Q: What does r²SCAN+rVV10 on rescaled rev-vdW-DF2 geometries give for inward diffusion of B at the Al-terminated γ-TiAl(110) surface (indices of the four-atom cell, 1.5 B atoms/nm², from its most stable site on the surface to that up to 2.15 Å deep) (remark: not checked against measurements; the slab may have a lower magnetic state)?
A: The E_a (overall, without ZPE) is 1.22 eV.

Task: estimate the rev-vdW-DF2//r²SCAN+rVV10 result for the etch step *Ni + *F → NiF(g) (the Ni is an adatom, and takes F from the terrace) on Ni(111) bearing 1.2 terrace F per nm² (0.83 nm² supercell) (remark: not checked against measurements; a higher saddle may lie on the way; the open-shell product is less sure).
Answer: largest cumulative energy rise from any state to a later one on the reaction and desorption pathway 3.16 eV

Task: estimate the rev-vdW-DF2 result for inward diffusion of F at the Si-terminated PtSi(011) surface (axes b < a < c, 1.3 F atoms/nm², from its most stable site on the surface to that up to 2.37 Å deep) (remark: not checked against measurements; the saddle leads to a state with a displaced host atom).
Answer: E_a (overall, without ZPE) 4.32 eV, ΔE_ZPE (transition state minus initial state) -0.01 eV and ν_0(300 °C) 2.1e+12 s⁻¹

Q: What does HSE06-D3(BJ)//r²SCAN+rVV10 give for the reaction O-H* + Ta(NMe2)5 → O-Ta(NMe2)4* + HNMe2 (first ligand exchange) on hydroxylated bixbyite In2O3(111) with 3.4 bridging OH/nm² (1.78 nm² supercell) (remark: r2SCAN+rVV10 missed its lab check on barriers; a barrierless path may exist; charge probably enters the slab's conduction band, so it's sensitive to the k-mesh and method; the path ends above the lowest product, and the step's own rise may be far lower)?
A: The max(E_j − E_i) over all states i and later states j of the reaction path, including the desorbed state is 0.58 eV.

Q: What does rev-vdW-DF2//r²SCAN+rVV10 give for the etch step (*As)2(*AsBr)GaBr → the surface without it + GaBr(g) (GaBr leaving; once the site has reacted with 1 Br2) on clean GaAs(110) surface (cell area 1.35 nm²) (remark: not checked against measurements; a spin crossing wasn't calculated; it's only for a move to another site; the saddle may be that of another motion)?
A: The max(E_later − E_earlier) over all pairs of states on the reaction pathway, desorption included is 2.07 eV.

Task: estimate the rev-vdW-DF2//r²SCAN+rVV10 result for the reaction O-Zr(C5H5)(NMe2)2* + H2 → O-ZrH(C5H5)(NMe2)* + HNMe2 (co-reactant's ligand exchange; following O-H* + ZrCp(NMe2)3 → O-Zr(C5H5)(NMe2)2* + HNMe2; the grafted Zr is bonded to one O of the surface) on α-cristobalite SiO2(101) with 4.9 single silanols per nm² (1.63 nm² cell) (remark: r2SCAN+rVV10 missed its lab check on barriers; includes a rearrangement after desorption).
Answer: overall barrier E_b (biggest climb from any state to a downstream state, up to and including desorption) 1.03 eV

Q: What does r²SCAN+rVV10 give for the etch step *RuOCl2 + *Cl → RuOCl3(g) (the Ru is an adatom, and takes Cl from the terrace) on Ru(10-10) bearing 1.1 terrace Cl per nm² (0.92 nm² supercell) (remark: not checked against measurements; r2SCAN+rVV10's magnetism here may be an artefact; the open-shell product is less sure)?
A: The largest cumulative energy rise from any state to a later one on the reaction and desorption pathway is 8.27 eV.

Task: estimate the r²SCAN+rVV10 result for the etch step *OH + *OH → *O + H2O(g) (H2O forming from OH and a neighbouring OH; once the site has reacted with 2 HF) on clean monoclinic ZrO2(001) surface (cell area 1.07 nm²) (remark: not checked against measurements; a better way to the gas may need less; the initial surface may have a lower form; the surface is metastable, as it has a lower form).
Answer: max(E_later − E_earlier) over all pairs of states on the reaction pathway, desorption included 2.32 eV

Q: What does HSE06-D3(BJ)//r²SCAN+rVV10 give for the etch step *W + *OH + HBr(g) → *W-Br + H2O(g) (HBr turning OH into H2O; once the site has reacted with 1 HBr) on clean m-WO3(001) (1.08 nm² supercell) (remark: not checked against measurements; a better way to the gas may need less; a higher saddle may lie on the way; no saddle was found)?
A: The largest cumulative energy rise from any state to a later one on the reaction and desorption pathway is 0.96 eV.

Task: estimate the RPBE on rescaled rev-vdW-DF2 geometries result for inward migration of oxygen at the stepped (211) surface of rhodium (5.6 at./nm² of adsorbed O (4 per simulation cell), surface-to-subsurface migration of the weakest-bound atom between its most stable sites, final depth up to 2.15 Å, others as surface spectators) (remark: not checked against measurements).
Answer: E_a (overall, without ZPE) 2.38 eV

Q: What does r²SCAN+rVV10 on rescaled rev-vdW-DF2 geometries give for outward diffusion of N at the Mo/Si-terminated tetragonal MoSi2(110) surface (the most weakly bound atom of an adsorbed layer of 9.3 N atoms/nm² (5 per cell), with the others left on the surface, from its most stable site 2.15 to 4.3 Å deep to that up to 2.15 Å deep) (remark: not checked against measurements; the layer reconstructs the surface, and other reconstructions may be lower)?
A: The E_a (overall, without ZPE) is 0.82 eV.

Task: estimate the rev-vdW-DF2//r²SCAN+rVV10 result for the etch step (*N)2(*NH)Si(NH2) + HF(g) + HF(g) → (*N)(*NH)SiF(NH2) + *NH + HF(g) (HF breaking the Si-N back bond (to *N), with a second HF as the proton's relay) on β-Si3N4(0001) with 6.0 NH2 and 6.0 NH per nm² (1.50 nm² cell) (remark: r2SCAN+rVV10 missed its lab check on barriers; a better way to the gas may need less; a higher saddle may lie on the way; the saddle covers only a later part of the step).
Answer: largest cumulative energy rise from any state to a later one on the reaction and desorption pathway 2.25 eV

Q: What does RPBE//r²SCAN+rVV10 give for the reaction O-H* + O-Ta(NtBu)(NEt2)2* → (O)2Ta(NtBu)(NEt2)* + HNEt2 (later ligand exchange; following O-H* + Ta(NtBu)(NEt2)3 → O-Ta(NtBu)(NEt2)2* + HNEt2; the grafted Ta is bonded to two O and one OH of the surface) on hydroxylated m-HfO2(001) surface with 7.6 nm⁻² of bridging OH (cell area 1.06 nm²) (remark: r2SCAN+rVV10 missed its lab check on barriers; the path ends above the lowest product, and the step's own rise may be far lower)?
A: The overall barrier E_b (biggest climb from any state to a downstream state, up to and including desorption) is 0.56 eV.

Q: What does r²SCAN+rVV10 give for the etch step (*Ge)GeBr3 + Br(g) → *Ge• + GeBr4(g) (Br• breaking the last Ge-Ge back bond; once the site has reacted with 2 HBr) on Ge(100)-(2×1), with one H on each dimer atom (1.28 nm² cell) (remark: this method missed its lab check on barriers; a barrierless path may exist; a structure isn't fully relaxed; its electronic state is in doubt; semilocal DFT tends to lower or remove radicals' barriers)?
A: The largest cumulative energy rise from any state to a later one on the reaction and desorption pathway is 0.46 eV.

Q: What does ωB97M-V//r²SCAN+rVV10 give for the ligand transfer F* + HBr → Br* + HF, which hands Br to a top Sc atom (originally bonded to 5 F) on ScF3(100) (5-fold-coordinated site) (1.62 nm² supercell) (remark: r2SCAN+rVV10 missed its lab check on barriers; a higher saddle may lie on the way; a lower path may exist; a more strongly bound state lies off this path; the saddle covers only a later part of the step; the saddle may be that of another motion)?
A: The largest cumulative energy rise from any state to a later one on the reaction and desorption pathway is 0.81 eV.

Task: estimate the r²SCAN+rVV10 on rescaled rev-vdW-DF2 geometries result for outward diffusion of N at the Si-terminated ZrSi2(021) surface (axes c < a < b, the most weakly bound atom of an adsorbed layer of 9.8 N atoms/nm² (6 per cell), with the others left on the surface, from its most stable site 2.58 to 5.16 Å deep to that up to 2.58 Å deep) (remark: not checked against measurements; the layer reconstructs the surface, and other reconstructions may be lower).
Answer: E_a (overall, without ZPE) 0.61 eV

Q: What does r²SCAN+rVV10 give for the reaction O-H* + In(NMe2)3 → O-In(NMe2)2* + HNMe2 (first ligand exchange) on OH-covered a-InGaZnO4 with 6.9 OH sites per nm² (cell area 1.16 nm²) (remark: this method missed its lab check on barriers; a barrierless path may exist; a higher saddle may lie on the way; a lower path may exist; one patch of a glass that a learned potential made; the path ends above the lowest product, and the step's own rise may be far lower)?
A: The overall barrier E_b (biggest climb from any state to a downstream state, up to and including desorption) is 1.40 eV.

Task: estimate the r²SCAN+rVV10 result for the reaction O-H* + SiCl4 → O-SiCl3* + HCl (first ligand exchange) on hydroxylated wurtzite ZnO (0001) bearing 5.6 bridging OH/nm² (cell area 1.08 nm²) (remark: this method missed its lab check on barriers; other bonds change too; the polar slab has an unscreened field; the products lie above the transition state; the saddle covers only part of the step).
Answer: overall barrier E_b (biggest climb from any state to a downstream state, up to and including desorption) 1.40 eV

Task: estimate the RPBE//r²SCAN+rVV10 result for the ligand transfer F* + AlCl(CH3)2 → CH3* + AlFCl(CH3), which hands CH3 to a top Zn atom (originally bonded to 5 F) on (110)-oriented ZnF2 surface (1.65 nm² supercell) (remark: r2SCAN+rVV10 missed its lab check on barriers; a higher saddle may lie on the way; a more strongly bound state lies off this path).
Answer: largest cumulative energy rise from any state to a later one on the reaction and desorption pathway 0.66 eV

Task: estimate the RPBE//r²SCAN+rVV10 result for the ligand transfer F* + Ga(CH3)3 → CH3* + GaF(CH3)2, which hands CH3 to a top Al atom (originally bonded to 6 F) on α-AlF3(01-12) at its sixfold-coordinated site (1.92 nm² supercell) (remark: r2SCAN+rVV10 missed its lab check on barriers; a higher saddle may lie on the way; a more strongly bound state lies off this path; the barrier may be largely the molecule's release from another site; the saddle may be that of another motion).
Answer: largest cumulative energy rise from any state to a later one on the reaction and desorption pathway 1.29 eV

Task: estimate the HSE06-D3(BJ)//r²SCAN+rVV10 result for the reaction Si-H* + Zr(NEtMe)4 → Si-Zr(NEtMe)3* + HNEtMe (ligand exchange on a hydrogen-ended surface) on Si(100)-2×1 fully terminated by H–Si–Si–H dimers (cell area 1.18 nm²) (remark: not checked against measurements; the saddle covers only part of the step).
Answer: overall barrier E_b (biggest climb from any state to a downstream state, up to and including desorption) 0.48 eV

Task: estimate the rev-vdW-DF2 result for inward diffusion of B at the W(100) surface (1.2 B atoms/nm², from its most stable site up to 2.15 Å deep to that 2.15 to 4.3 Å deep) (remark: not checked against measurements; a host atom moved far off its site; a lower route may have been missed).
Answer: E_a (overall, without ZPE) 3.29 eV, ΔE_ZPE (transition state minus initial state) 0 eV and ν_0(300 °C) 6e+12 s⁻¹

Q: What does r²SCAN+rVV10 give for the ligand transfer F* + BBr3 → Br* + BFBr2, which hands Br to a top Li atom (originally bonded to 5 F) on (100)-oriented LiF surface (1.18 nm² supercell) (remark: this method missed its lab check on barriers; a lower path may exist; a more strongly bound state lies off this path; the saddle may be that of another motion)?
A: The largest cumulative energy rise from any state to a later one on the reaction and desorption pathway is 0.49 eV.

Q: What does r²SCAN+rVV10 on rescaled rev-vdW-DF2 geometries give for N ingress at the Si-terminated (112) face of WSi2 (tetragonal) (initial state: most stable subsurface site down to 2.15 Å, final state: most stable site 2.15–4.3 Å deep, moving atom: the most weakly adsorbed of 8 N per cell (9.7 nm⁻²), others remain adsorbed) (remark: not checked against measurements; the layer reconstructs the surface, and other reconstructions may be lower)?
A: The E_a (overall, without ZPE) is 3.36 eV.